Computed values

At the rev-vdW-DF2 level, the band of the O-H stretch of hydrogen-bonded OH bonded to Si (one mode per cell) at the reacting site after the step O-H* + InMe3 → O-InMe2* + CH4 on hydroxylated (101) face of α-cristobalite SiO2 with 4.9 OH nm⁻² present as single silanols (A_cell = 1.6 nm²) (remark: the product may have lower forms) shows an average length of the stretching bonds of 0.993 angstrom.

According to GGA-PBEsol, the band of the antisymmetric C-H stretch of CH3 bonded to N (mixed with the C-H stretch of CH3 bonded to N; the lower in wavenumber of 2 such; 5 modes per cell) at the reacting site after the step N-H* + Hf(NMe2)4 → N-Hf(NMe2)3* + HNMe2 on AlN(10-10) fully covered with Al–NH2 and N–H groups (one adsorbate per top-layer Al or N) (A_cell = 0.9 nm²) (remark: the product may have lower forms) has an average length of the stretching bonds of 1.116 angstrom.

According to r²SCAN+rVV10, the band of the antisymmetric N-C stretch of CH3 bonded to N (mixed with the skeletal bend at Si bonded to two C and two N; one mode per cell) at the reacting site after the step N-H* + SiMe2(NMe2)2 → N-SiMe2(NMe2)* + HNMe2 on β-Si3N4(0001) with 6.0 NH2 and 6.0 NH per nm² (1.5 nm² cell) (remark: the product may have lower forms) has an average length of the stretching bonds of 1.452 angstrom, an interatomic force constant along the bond axis, from the Cartesian Hessian of 20.7 eV/Å² and a participation of the named motion in the band of 59 %.

According to r²SCAN+rVV10, the band of the symmetric Si-Cl stretch of Cl bonded to Si (one mode per cell) at the reacting site after the step SiH2Cl2(g) → SiHCl2* + H* (at the two atoms of one dimer (bare Ge and bare Ge)) on bare Si(001) slab with the (2×1) reconstruction (A_cell = 2.4 nm²) (remark: the product may have lower forms) has an average length of the stretching bonds of 2.049 angstrom, an interatomic force constant along the bond axis, from the Cartesian Hessian of 14.9 eV/Å² and a participation of the named motion in the band of 73 %.

According to GGA-PBEsol, the band of the antisymmetric Al-O stretch of OH bonded to three Al (mixed with the skeletal bend at OH bonded to three Al; motion of the slab's own bonds; 7 modes per cell) on chlorinated α-Al2O3(0001), with 5.1 terminal Cl and 5.1 bridging OH per nm² (1.4 nm² cell) has an average length of the stretching bonds of 1.850 angstrom.

According to GGA-PBEsol, the band of the O-H stretch of hydrogen-bonded OH bonded to two Hf (the higher in wavenumber of 2 such; one mode per cell) at the reacting site after the step O-H* + HfCl4 → O-HfCl3* + HCl on hydroxylated (001)-oriented monoclinic HfO2 surface with 7.6 × 10¹⁴ bridging OH/cm² (A_cell = 1.1 nm²) (remark: the product may have lower forms) has an average length of the stretching bonds of 0.993 angstrom.